Formula  Space group  Case  Theory  Remark  Result
bare Ru(0001)  -  N atom (in C4H10NSi; bonded to 2 C and Si, and to Ru of the surface) of reacted SiH3(NEt2) (split into C4H10NSi (on Ru) and 3 × H (on Ru)), coverage 0.99 per nm²  PBEsol ΔSCF on r²SCAN+rVV10 geometries  its lab check passed, but had no case like this; other products may be lower  nitrogen 1s electron binding energy below the Fermi level after calibration against a single experimental peak 398.70 eV
amorphous In-Zn mixed oxide with a molar In-to-Zn ratio of 1:1  -  O atom (bonded to 1 In and 2 Zn; 2.82 Å from the defect) at an O vacancy holding two H (charge 0; as two H on metals; the missing O was bonded to 2 In and 1 Zn; nearest metals Zn at 1.9 Å, In at 2.0 Å, In at 2.1 Å, In at 3.1 Å and In at 3.4 Å)  HSE06 on r²SCAN geometries  such values missed their lab check; a learned potential made the glass; includes a lasting rearrangement of the glass  oxygen-17 quadrupolar coupling C_Q 4.17 MHz
CsCl-type IrGa  -  r2SCAN-relaxed structure  PBEsol + Boltzmann transport with a constant mean free path  the same calculation in r2SCAN missed its lab check; the mean Hall coefficient's sign depends on the scattering that is assumed  ordinary Hall coefficient R_0 in the weak-field limit at 295 K (negative for electron-like carriers) -2.02 ×10⁻¹⁰ m³/C
a-SiO2 with a surface OH coverage of 4.1 per nm²  -  reaction [C7H18NO2Si]* + Ru(tmm)(CO)3 → [C7H18NO2Si]Ru(tmm)(CO)2* + CO (Ru(tmm)(CO)3 = tricarbonyl(trimethylenemethane)ruthenium) at a full inhibitor layer of (3-aminopropyl)triethoxysilane (bound by APTES + H* → SiC7H18NO2* + C2H6O; 1.4 per nm²), supercell area of 1.45 nm²  r²SCAN+rVV10  an unconfirmed saddle; one patch of a glass that a learned potential made; other bonds change too; the slab has a lower form  Ru–N distance between the reacting atoms in the transition state 2.87 angstrom; Ru–C distance between the reacting atoms in the transition state 2.48 angstrom
neutral H-loss channel leading to the loose ion–neutral complex [SiH·THF]⁻ in gas-phase DEA to SiH2·THF  -  thf: tetrahydrofuran  B2GP-PLYP-D3(BJ)//ωB97X-D3(BJ)  not checked against measurements  thermochemical threshold at 0 K 2.69 eV
amorphous InGaZnO4 of low density (5.24 g/cm³)  -  Zn atom (neighbours O at 1.94, 1.96, 1.99 and 2.12 Å; nearest metal Zn at 3.07 Å; 2.71 Å from the defect) at interstitial H (charge +1; as a hydroxyl; nearest metals In at 2.6 Å, Zn at 2.7 Å, Zn at 2.7 Å, Zn at 2.7 Å and Ga at 3.3 Å)  r²SCAN  such values missed their lab check; a learned potential made the glass  C_Q(⁶⁷Zn) 13.0 MHz; EFG tensor asymmetry 0.71
Si (elemental silicon)  Fd-3m, no. 227  ordered alloy with oxygen at a site fraction x = 1/16 on the silicon sublattice, charge-neutral Si15O supercell, space group Imm2, sheared along [11-2] on the (111) plane, all other stresses zero  PBEsol  not checked against measurements; the cell distorts with no load, and only one orientation of that was followed; earlier instabilities weren't tested  ideal shear strength (ISS) taken as the first peak in true stress 5.44 GPa; γ_eng at τ_peak 24.5 %; change in ideal shear strength relative to the pure host -18.8 %
reaction step from MoCl5* and AlH2* to MoCl4* and AlH2Cl* on the Mo(110) facet  -  -  optB88-vdW//rev-vdW-DF2  the same calculation in rev-vdW-DF2 missed its lab check; only an estimate, as no saddle converged  reaction barrier referenced to the separately adsorbed reactants 0.29 eV
PH2* → PH* + H* on the Ni/Si-terminated NiSi(010) surface (lattice parameters b < a < c)  -  -  RPBE//rev-vdW-DF2  -  activation energy (E_a) relative to the adsorbed reactant state 0.21 eV
gas-phase dissociative electron attachment e⁻ + InCl(OtBu) → In(OtBu) + Cl⁻  -  -  PBE0-D3(BJ)//ωB97X-D3(BJ)  not checked against measurements  thermochemical threshold at 0 K -1.38 eV
wurtzite AlN containing 16.7 at.% gadolinium relative to total cations  -  (0001) film, -3% biaxial strain, one Al40Gd8N48 SQS, lowest-barrier unconstrained switching path found, 48 f.u.  r²SCAN  not checked against measurements  ferroelectric switching barrier 59.4 meV per formula unit
gas-phase dissociative ionization e⁻ + AlCl3(PMe3) → AlCl2(PMe3) + Cl⁺ + 2 e⁻  -  -  PBE0-D3(BJ)//ωB97X-D3(BJ)  not checked against measurements  thermochemical threshold at 0 K 18.14 eV